Calculated properties

We ran LAK on r2SCAN geometries on a Ga atom (with a share of the trapped electrons; neighbours O at 1.87, 1.89 and 2.10 Å; nearest metal Ga at 2.55 Å; 1.47 Å from the defect) at an O vacancy (charge 0; the missing O was bonded to 2 Ga and 1 Zn; nearest metals Ga at 1.5 Å, Ga at 1.7 Å, Ga at 3.5 Å, Ga at 3.6 Å and Zn at 3.6 Å) in non-crystalline Ga-Zn oxide of metal composition Ga:Zn = 1:1 (remark: such values missed their lab check; a learned potential made the glass; includes a lasting rearrangement of the glass; the sign means little, as η is near 1) and found that its ⁷¹Ga quadrupolar coupling constant C_Q is 33.8 MHz and its EFG asymmetry parameter η is 0.92.
We ran r2SCAN+rVV10 on the etch step *Mg + *OH + HCl(g) + H2O(g) → *Mg-Cl + H2O(g) + H2O(g) (HCl turning OH into H2O, with H2O as the proton's relay) on hydroxylated MgO(111) surface carrying 13.1 bridging OH groups per nm² (0.91 nm² cell) (remark: not checked against measurements) and found that its ΔE (separated reactants → separated products) is -0.37 eV, its reaction energy before product desorption (relative to isolated reactants) is -1.07 eV and its desorption energy E$_{des}$ of both gas-phase products is 0.71 eV.
When vacancy-assisted diffusion of substitutional Sc on Al sites in theta-Al$_2$O$_3$ (#12) (path: the lowest for long-range travel along one line, charge -3) is calculated with DFT-r2SCAN (remark: not checked against measurements), the barrier height for migration is 2.54 eV.
We ran DFT-r2SCAN on a substitutional Pt impurity at the Ni site in Ni1 Si1 (#62) (MnP type structure, 96-site supercell) (remark: not checked against measurements) and found that its site preference energy relative to Pt on the Si site, in the Si-rich limit is 2.30 eV and its stabilization energy relative to an Pt interstitial, Si-rich chemical-potential limit is 1.84 eV.
When AlFI$_2$ adsorbed on Al-terminated D023-ZrAl$_3$(110) is calculated with detailed balance with unit sticking on optB88-vdW//rev-vdW-DF2 (remark: the same calculation in rev-vdW-DF2 missed its lab check on binding energies), the log10(k$_d$/s⁻¹) for desorption at 200 °C is -9.4, the log10(k$_d$/s⁻¹) for desorption at 300 °C is -4.7 and the log10(k$_d$/s⁻¹) for desorption at 400 °C is -1.5.
When an excess Ni atom in non-crystalline Al$_2$SiO$_5$ (Fermi level at mid-gap) is calculated with DFT-r2SCAN (remark: not checked against measurements; a learned potential made the glass), the stable charge state q is 1 e.
When the gas-phase reaction IrHCl2 → IrCl + HCl is calculated with CCSD(T)//PBE0-D3(BJ) (remark: not checked against measurements; spin-orbit coupling is treated only roughly; the program warned about an electronic state), the enthalpy of reaction at 298 K is 236.3 kJ mol⁻¹.
When the reaction AlH3(N(CH3)3)* → AlH3* + N(CH3)3* on Al/Cu-terminated θ-CuAl2(101) is calculated with r2SCAN+rVV10//rev-vdW-DF2 (remark: this method puts whole depositions too far uphill; a bond is so stretched that an adsorbate may be little more than its pieces), the ΔE$_{rxn}$ (species adsorbed separately) is -0.08 eV.
When those unreacted Si-H bonds that were held in place (14 per cell) around the step Cl* + H* → HCl(g) (with one atom from each of two neighbouring top atoms that aren't dimerised (SiH-Cl and SiH-H); each site atom also has an outer H) on Si(001)-(2×1) surface terminated with hydrogen except at the reaction site (2.4 nm² cell) is calculated with finite-field PBEsol (remark: not checked against measurements; each bond is taken as a local mode), the total IR absorption intensity of these bonds' stretches in the step's initial state (E-field along the surface normal) is 167 km/mol.
We ran ωB97X-D3(BJ) on an intermediate in the gas-phase protonolysis reaction W(NH$_2$)$_2$Cl$_4$ + NH$_3$ → W(NH$_2$)$_3$Cl$_3$ + HCl (singlet, whose only reacting bonds are the old H-N and the new W-N) and found that its S − S(separated reactants) at 298 K and 1 bar is -138.3 J/(mol K) and its overall charge on the first reactant's atoms by Hirshfeld (stockholder) partitioning is -0.23 e.
We ran PBEsol on r2SCAN geometries on substitutional Ge on the Ir site in amorphous Ir$_{45}$Ta$_{55}$ (mean over sites) (remark: not checked against measurements; a learned potential made the glass; only 2 sites gave a value) and found that its E$_{sub}$ (vs. bulk Ge and bulk Ir) is 0.56 eV.
When a Ga atom (bonded to 4 O; 2.56 Å from the defect) at interstitial H (charge -1; as a hydroxyl; nearest metals Ga at 2.3 Å, Ga at 2.6 Å, Zn at 2.6 Å, Ga at 2.7 Å and In at 2.9 Å) in amorphous In-Ga-Zn-O (In:Ga:Zn = 3:2:1) is calculated with HSE06 on r2SCAN geometries (remark: such values missed their lab check; a learned potential made the glass; it may ionize in a larger cell; metals trap two of the electrons, and in HSE06 such forms are almost never as stable as charge +1), the ⁷¹Ga quadrupolar coupling constant C_Q is -25.5 MHz.
When the reaction NH2(surface) + HBr(g) → Br(surface) + NH3(g) on partially Br-exchanged AlN(10$\bar{1}$0) (6.5 NH$_2$ per nm² replaced by Br), originally with one NH$_2$ on each top Al and one H on each top N (0.93 nm² cell) is calculated with RPA@PBEsol//r2SCAN+rVV10 (remark: not checked against measurements), the mean energy of reaction for building up this coverage from zero is -0.64 eV.
We ran r2SCAN+rVV10 on rev-vdW-DF2 geometries on an ordered monolayer of the thiol C10H5F17S (R-SH → RS* + ½ H2, R = 1H,1H,2H,2H-perfluorodecyl) on bare CoSi2(111), ending in a Si-Co-Si trilayer (2.34 molecules per nm², 2 per cell) (remark: this kind of calculation missed its lab check; such changes were mostly too negative) and found that its ΔΦ is -0.42 eV.
When the band of the torsion of OH bonded to Si (one mode per cell) at the reacting site before the step Hf-O-H* + ZnEt2 → Hf-O-ZnEt* + C2H6 (earlier: HfCl4 binds at O-H and loses Cl as HCl, then H2O replaces the grafted group's Cl with OH, releasing HCl (three times)) on OH-terminated α-cristobalite SiO$_2$(101) with 4.9 single Si-OH groups per nm² (1.6 nm² cell) is calculated with DFT-PBEsol (remark: such values missed their lab check in r2SCAN+rVV10), the harmonic frequency ω is 870 1/cm.
When a complex of a substitutional Ga impurity at the Sn site and a substitutional Ga impurity at the Sn site in rutile SnO$_2$ (charge -1, spin 1/2, about Cs symmetry, nucleus: Ga with 6 O at 1.94 to 2.17 Å, part of the defect, 2.17 Å from the atom with the most spin) is calculated with PBEsol on HSE06 geometries, the C$_Q$(⁶⁹Ga) is 9.11 MHz and the spin density integrated over the atom's Voronoi cell is -0.006 electrons.
We ran LDA on PBEsol geometries on F randomly substituted for Mo in Mo3 Si1 (#223) (6.2 per 100 lattice sites, or 8% of the Mo sites) (remark: many defects may have changed form on relaxing) and found that its Fermi-level DOS per atom is 0.52 states/(eV atom).
When the reaction Ti-O + H2S → Ti-SH + H-O of one molecule with one Ti-O bond in amorphous phase of TiO$_2$ (at one 2.08 Å bond picked for a low transition state and for a low product, with the attacked Ti bonded to 5 O, and the leaving O to 2 Ti at an angle of 143° to the bond) is calculated with r2SCAN+rVV10 (remark: a learned potential made the glass), the theoretical Γ-point band gap of the cell before the molecule is introduced is 3.00 eV and the theoretical reactant-state energy gap of the cell at the Gamma point (molecule alongside) is 2.66 eV.
When the reaction Al(C2H5)2(Cp)* → Al(C2H5)(Cp)* + C2H5* on Al-terminated NiAl(100) is calculated with RPBE//rev-vdW-DF2 (remark: this method puts whole depositions too far uphill; an adsorbate's ring lies on the surface, and has nearly left its metal), the ΔE$_{rxn}$ (species adsorbed separately) is -0.51 eV.
We ran rev-vdW-DF2 on an ordered monolayer of the phosphonic acid C2H7O3P (R-PO(OH)2 → RPO3H* + ½ H2, R = ethyl) on clean Pt(111) single-crystal surface (3.75 molecules per nm², 1 per cell) (remark: this kind of calculation missed its lab check; such changes were mostly too negative) and found that its ΔΦ is -1.78 eV.
We ran PBEsol ΔSCF on r2SCAN+rVV10 geometries on a surface Zr atom (bonded to 6 O and H; 1.6 Å below the adsorbate-free surface's top heavy atom; one of 2 alike) beside intact adsorbed SiH4 on hydroxylated monoclinic ZrO2(-111), with 4.5 bridging OH per nm² (coverage 0.75 per nm²) (remark: its lab check passed, but had no case like this; its calibration, in a metal, may not carry over; a bond of the surface opens; less sure for a transition metal in a compound) and found that its Zr 3d5/2 core-level binding energy (CLBE, from the surface's pre-adsorption vacuum level, aligned to one measured peak) is 185.73 eV.
We ran harmonic transition-state theory on optB88-vdW//rev-vdW-DF2 on the reaction Rh(C2H4)2(Cp)* → Rh(cyclo[CCHCHCHCH])(C2H4)2* + H* on Rh(211) precovered with 1.7 (Cp) per nm² (1.78 nm² cell) (remark: the same calculation in rev-vdW-DF2 missed its lab check on clean surfaces' barriers; the layer rearranges into a higher form than its reference, and a lower one may exist; an adsorbate's ring lies on the surface, and has nearly left its metal; an adsorbed state may be short-lived; the search may have missed a lower arrangement of the layer; may be too fast, as any rise to the separated fragments isn't counted) and found that its log10 of the rate constant of the forward reaction in s⁻¹ at 200 °C is 5.1, its log10 of the rate constant of the forward reaction in s⁻¹ at 300 °C is 6.6 and its log10 of the rate constant of the forward reaction in s⁻¹ at 400 °C is 7.7.
We ran LC-ωPBE-D3(BJ)/SMD//B3LYP-D4 on the aqueous cleavage of the Si-Sb bond of SiH2(OH)-SbH2 (a cluster model of antimony-doped silicon) by HF with H3O⁺ (3 further explicit waters, etchant at 1 mol/L, its parts already together, associative path) (remark: this method missed its lab check) and found that its Gibbs free energy barrier at 25 °C (largest rise from the reactants or any preceding minimum) is 85.6 kJ mol⁻¹ and its log10 of the reaction rate per bond in 1/s from the Eyring equation at 25 °C with the preassociated etchant complex at 1 M is -2.2.
When one In atom on free-standing graphene with a single C vacancy, at 4% biaxial tension is calculated with HSE06+rVV10 on r2SCAN+rVV10 geometries (remark: not checked against measurements; assumes that the spin changes freely; leaving the opening costs more), the through-plane migration barrier across the sheet from the landing site is 0.77 eV.